First-principles data

| Compound | Space group | Method | Lattice constant a [Å] | Density [g/cm³] | Mean distance to the nearest neighbour [Å] | Mean distance from Al to its 6 nearest neighbours [Å] | experimental value |
|---|---|---|---|---|---|---|---|
| MgAl2O4 spinel | Fd-3m | r²SCAN | 8.078 | 3.585 | 1.919 | 1.916 | a = 8.086 Å (spinel, in two-phase Mg/Al oxide calcined at 1173 K, powder XRD), density = 3.55 g/cm³ (spinel, given as specific gravity) |